Ga<sub>4</sub>Al<sub>2</sub>AsSb<sub>5</sub> [#5] | MACE-MPA-0 (machine-learned potential) | cell volume per atom 28.7 Å^3/atom
VCr<sub>2</sub>Mn (110) [#216], d<sub>slab</sub> = 10.0 Å | r2SCAN (remark: doubtful: the run may have ended in a false, metastable or unconverged electronic or spin state) | E<sub>surf</sub> 3.19 J/m2
CsAlTe<sub>2</sub> (101) [#140], d<sub>slab</sub> = 13.9 Å | PBEsol | ionisation energy 4.60 eV
La<sub>4</sub>GeP<sub>2</sub>Se [#10], La<sub>i</sub>[0], 32-atom host supercell | LDA | electronic density of states near the Fermi level (within about 0.4 eV) 0.323 states/eV per atom
V<sub>3</sub>Te<sub>2</sub> [#139] | rVV10 | lowest zone-centre optic mode frequency (negative when imaginary) 45.92 cm-1
MgCd<sub>4</sub>O<sub>5</sub> [#87] | PBEsol | lowest zone-centre optic mode frequency (negative when imaginary) 107.8 cm-1
BaP3 [C2/m], Sn substituting for P (3-fold site), 1 in 24 | AM05 (remark: doubtful: it includes the strain energy of another functional's geometry) | substitution energy 1.15 eV
Hf<sub>3</sub>Zr<sub>2</sub>S<sub>9</sub>Te [#8], freestanding sheet, 1-layer | r2SCAN+rVV10 | CBM depth below vacuum 5.08 eV